Simulation summary

At the DFT-r2SCAN level, Sc-for-Al substitution at the Al3Sc(111)‖w-AlN(000-1) (N-terminated) coincidence interface (antisite on the most compressed Al position, 1 antisite per 1.16 nm² of interface area, 4:13 surface unit-cell matching, 13.9° relative rotation, AlN strains 3.2% and 3.2%) (remark: not checked against measurements; an idealized interface, with no sites tried inside the AlN) shows a segregation energy relative to a substitutional site in bulk Al3Sc (negative = favorable segregation) of -0.46 eV.